r²SCAN+rVV10//rev-vdW-DF2 run on reaction Rh(EtCp)(cod)* → Rh(cod)* + (EtCp)* on Rh(211) precovered with 7.9 O per nm², 1.78 nm² cell, cod: 1,5-cyclooctadiene (remark: the same calculation in rev-vdW-DF2 missed its lab check on clean surfaces' barriers; the slab's lower magnetic state isn't used) finished: activation barrier relative to the adsorbed reactant = 0.96 eV
rev-vdW-DF2 run on elementary step SiHF2* → SiHF* + F* on the Si-terminated (210) surface of HfSi (cell with b < c < a) (remark: this method missed its lab check) finished: activation barrier relative to the adsorbed reactant = 0.24 eV
optB88-vdW//rev-vdW-DF2 run on reaction IrO(MeCp)* → IrO* + (MeCp)* on Ir(100) (remark: the same calculation in rev-vdW-DF2 missed its lab check; an adsorbate's ring lies on the surface, and has nearly left its metal) finished: activation barrier relative to the adsorbed reactant = 0.25 eV
optB88-vdW//rev-vdW-DF2 run on decomposition of surface-bound CH3OH to surface-bound CH2OH and H on Mo(110) with 1.8 coadsorbed CH2CHCHCH2 per nm², surface cell area 1.12 nm² (remark: the same calculation in rev-vdW-DF2 missed its lab check on clean surfaces' barriers; the layer has a lower arrangement that the search missed) finished: activation barrier relative to the adsorbed reactant = 0.85 eV, activation barrier for the back reaction starting from separately adsorbed products = 1.46 eV, ETS(covered) − ETS(clean), both relative to the gas phase = 0.18 eV
r²SCAN+rVV10//rev-vdW-DF2 run on the reaction Ni(NO)* → Ni* + NO* on Al-terminated NiAl(100) (remark: the same calculation in rev-vdW-DF2 missed its lab check) finished: activation barrier relative to the adsorbed reactant = 1.11 eV
RPBE//rev-vdW-DF2 run on the reaction Al(N(CH3)2)3* → Al(N(CH3)2)2* + N(CH3)2* on Al/Ru-terminated RuAl(110) finished: activation barrier relative to the adsorbed reactant = 0.41 eV, energy of the activated complex relative to the reactant in the gas phase = -0.23 eV
RPBE//rev-vdW-DF2 run on dissociation of adsorbed CH2NH into adsorbed CH2 and NH on the (101) surface of θ-CuAl2, Al/Cu-terminated finished: activation barrier relative to the adsorbed reactant = 1.34 eV, energy of the activated complex relative to the reactant in the gas phase = 0.39 eV
rev-vdW-DF2 run on the reaction Zr(CH3O)(MeCp)* → Zr(MeCp)* + CH3O* on Al-terminated D023-ZrAl3(110) (remark: this method missed its lab check) finished: activation barrier relative to the adsorbed reactant = 0.82 eV
optB88-vdW//rev-vdW-DF2 run on the reaction Co(EtCp)* → Co* + (EtCp)* on Co/Si-terminated CoSi2(110) (remark: the same calculation in rev-vdW-DF2 missed its lab check) finished: activation barrier relative to the adsorbed reactant = 0.48 eV
optB88-vdW//rev-vdW-DF2 run on reaction Ru(dmbd)(CO)3* → Ru(dmbd)(CO)2* + CO* on Ru(10-15) precovered with 11.8 H per nm², 1.69 nm² cell, dmbd: 2,3-dimethylbutadiene (remark: the same calculation in rev-vdW-DF2 missed its lab check on clean surfaces' barriers; an adsorbed state may be short-lived; it may split as it lands) finished: activation barrier relative to the adsorbed reactant = 0.15 eV
rev-vdW-DF2 run on surface decomposition of HCN* to CH* + N* on the Al termination of Ni2Al3(10-11) (remark: this method missed its lab check) finished: activation barrier relative to the adsorbed reactant = 1.39 eV, energy of the activated complex relative to the reactant in the gas phase = -1.08 eV
RPBE//rev-vdW-DF2 run on reaction Al(CH3CH(CH2)CH3)(Me-amd)* → Al(Me-amd)* + CH3CH(CH2)CH3* on Al/Cu-terminated η2-CuAl(001) (axes b < c < a), Me-amd: N,N'-dimethylacetamidinate (remark: a much lower path may exist) finished: activation barrier relative to the adsorbed reactant = 0.93 eV
r²SCAN+rVV10//rev-vdW-DF2 run on dissociation of adsorbed Hf(NH3)Br into adsorbed Hf(NH2)Br and H on the Hf/N-terminated HfN(100) surface (remark: the same calculation in rev-vdW-DF2 missed its lab check; the barrier may be too low, as DFT didn't follow the whole path) finished: activation barrier relative to the adsorbed reactant = 0.42 eV
r²SCAN+rVV10//rev-vdW-DF2 run on reaction SiCl* → Cl* + Si* on Si-terminated NbSi2(10-12) precovered with 3.9 N per nm², surface cell area 1.53 nm² (remark: the same calculation in rev-vdW-DF2 missed its lab check on clean surfaces' barriers; the surface itself rearranges; the layer has a lower arrangement that the search missed; the search may have missed a lower arrangement of the layer) finished: activation barrier relative to the adsorbed reactant = 0.61 eV
optB88-vdW//rev-vdW-DF2 run on reaction Si2Cl6* → 2 SiCl3* on Si-terminated PtSi(011) (axes b < a < c) precovered with 3.8 PF3 per nm², surface cell area 1.58 nm² (remark: the same calculation in rev-vdW-DF2 missed its lab check on clean surfaces' barriers; the layer has a lower arrangement that the search missed; the surface itself rearranges; only an estimate, as no saddle converged) finished: activation barrier relative to the adsorbed reactant = 0.93 eV, energy of the activated complex relative to the reactant in the gas phase = 0.22 eV
r²SCAN+rVV10//rev-vdW-DF2 run on the reaction CoH(PF3)4* → Co(PF3)4* + H* on Co/Si-terminated CoSi(100) precovered with 2.6 N(CH3)2 per nm², 1.56 nm² cell (remark: the same calculation in rev-vdW-DF2 missed its lab check on clean surfaces' barriers; it may split as it lands; the slab's lower magnetic state isn't used) finished: activation barrier relative to the adsorbed reactant = 0.42 eV
optB88-vdW//rev-vdW-DF2 run on the reaction SiFI2* → SiFI* + I* on Mo/Si-terminated tetragonal MoSi2(110) (remark: the same calculation in rev-vdW-DF2 missed its lab check; the top lies below the separated reactants or products) finished: activation barrier relative to the adsorbed reactant = 0.13 eV
optB88-vdW//rev-vdW-DF2 run on dissociation of adsorbed SiFCH3 into adsorbed CH3 and SiF on Si-terminated ZrSi2(021) (lattice parameters c < a < b) (remark: the same calculation in rev-vdW-DF2 missed its lab check) finished: activation barrier relative to the adsorbed reactant = 1.39 eV
optB88-vdW//rev-vdW-DF2 run on SiCl4* → SiCl3* + Cl* on the Si-terminated Mo3Si(110) surface with 3.7 N(CH3)2/nm² preadsorbed, surface cell area 1.35 nm² (remark: the same calculation in rev-vdW-DF2 missed its lab check on clean surfaces' barriers; the search may have missed a lower arrangement of the layer; DFT didn't follow the whole path) finished: activation barrier relative to the adsorbed reactant = 1.12 eV, energy of the activated complex relative to the reactant in the gas phase = 0.68 eV
RPBE//rev-vdW-DF2 run on surface reaction CH3CH(CH3)NC(CH2)NCH(CH2)CH2_ads → CH3C(CH3)NC(CH2)NCH(CH2)CH2_ads + H_ads on NiSi(010) terminated by both Ni and Si atoms (axis convention b < a < c) (remark: may include a sideways shift of the top layer, which this method favours) finished: activation barrier relative to the adsorbed reactant = 0.98 eV
rev-vdW-DF2 run on dissociation of adsorbed SiClI2 into adsorbed SiClI and I on the Si/Ti-terminated Ti5Si3(0001) surface (remark: this method missed its lab check; the program warned about an electronic state) finished: activation barrier relative to the adsorbed reactant = 0.60 eV
r²SCAN+rVV10//rev-vdW-DF2 run on CH2NH2(a) → CH2(a) + NH2(a) on the platinum (111) surface (remark: the same calculation in rev-vdW-DF2 missed its lab check) finished: activation barrier relative to the adsorbed reactant = 1.98 eV
rev-vdW-DF2 run on reaction Al(N(CH3)2)3* → Al(N(CH3)2)2* + N(CH3)2* on Al/Sc-terminated Al3Sc(111) precovered with 2.5 (Cp) per nm², surface cell area 2.03 nm² (remark: this method missed its lab check on clean surfaces' barriers; the surface itself rearranges) finished: activation barrier relative to the adsorbed reactant = 0.75 eV, energy of the activated complex relative to the reactant in the gas phase = -0.25 eV, ETS(covered) − ETS(clean), both relative to the gas phase = 1.29 eV
rev-vdW-DF2 run on reaction Ni(CH2CHCH2)(Cp)* → Ni(Cp)* + CH2CHCH2* on Ni-terminated δ-Ni2Si(100) (axes b < a < c) precovered with 3.8 Cl per nm², surface cell area 1.05 nm² (remark: this method missed its lab check on clean surfaces' barriers; the layer rearranges into a higher form than its reference, and a lower one may exist; the barrier may be too high, as the path starts above the reactants' lowest state) finished: activation barrier relative to the adsorbed reactant = 0.53 eV